Computed values

Calculations on NbInSr$_{2}$O$_{6}$ (space group P2$_{1}$/c) with r²SCAN yield a shear modulus of 78 GPa and a Young's modulus of 202 GPa.
With Boltzmann equation in PET-OMat, on a structure that the potential relaxed and DFT didn't, we obtain for Mn$_{2}$PbO$_{6}$ (space group P$\bar{3}$1m) (temperature: 300) (remark: without scattering by spins) a lattice thermal conductivity along b at 300 K by the Boltzmann equation in a learned potential of 13.46 W/(m K) and a lattice thermal conductivity along c at 300 K by the Boltzmann equation in a learned potential of 12.21 W/(m K).
With r2SCAN0, we obtain for Hf$_{2}$Cs$_{2}$O$_{5}$ (space group C2/m) a calculated band gap of 6.52 eV.
Calculations on V$_{5}$Sr$_{3}$O$_{12}$ (space group Ia$\bar{3}$d) with r2SCAN+U with the gap of HSE06, with independent particles yield a film's extinction coefficient k at 193 nm of 0.46 and a film's refractive index n at 193 nm of 2.32.